Computed values

Compound, Case, Method, Remark, Result
one Br atom on a suspended h-BN monolayer with a V_B whose 3 rim atoms are O-substituted, at the penetration transition state, r²SCAN+rVV10, bonds of the sheet break open, distance from the sheet's mid-plane 0.16 Å; Bader charge of Br -0.57 e; magnetic moment in the PAW sphere of Br 0.00 μB; shortest distance from the guest Br to the sheet's B 1.87 Å; largest displacement of an atom of the sheet 2.94 Å; deformation energy of the sheet 7.56 eV
silicon (space group Fd-3m) substitutionally doped with oxygen to 3.9×10²⁰ atoms/cm³ (0.781 atomic percent), "ordered uncharged dopants of point symmetry mm2, r2SCAN-optimized lattice of the undoped material, spin-orbit effects ignored", r²SCAN, not checked against measurements, shift of the valence band edge on doping (aligned at the host's cores) -0.039 eV; spectral weight kept by the valence band edge 89 %; share of the valence band edge on O 0.6 %; shift of the conduction band edge on doping (aligned at the host's cores) 0.006 eV; spectral weight kept by the conduction band edge 93 %; share of the conduction band edge on O 0.6 %
reaction 2 CoCp(CO)2(g) + 9 AlH3(N(CH3)3)(g) → Co2Al9(s) + 9 N(CH3)3(g) + 2 CH3CHCH2(g) + 2 C2H4(g) + 4 CO(g) + 17/2 H2(g), -, r²SCAN+rVV10//rev-vdW-DF2, "this method missed its lab check, putting depositions too far uphill", electronic reaction energy -1.42 eV; reaction free energy with each gas at 1 bar (200 °C) -10.39 eV; reaction free energy with each gas at 1 bar (300 °C) -12.25 eV; reaction free energy with each gas at 1 bar (400 °C) -14.12 eV
a-InGaZnO (In:Ga:Zn = 2:3:1), "In atom (bonded to 6 O; 3.66 Å from the defect) at interstitial H (charge -1; as a hydroxyl; nearest metals Ga at 2.5 Å, In at 2.7 Å, In at 2.8 Å, In at 3.0 Å and Ga at 3.0 Å)", r²SCAN, "such values missed their lab check, which had only other elements; a learned potential made the glass; it may ionize in a larger cell; metals trap two of the electrons, and in HSE06 such forms are almost never as stable as charge +1", quadrupole coupling C_Q of ¹¹⁵In -158 MHz; field-gradient asymmetry η 0.02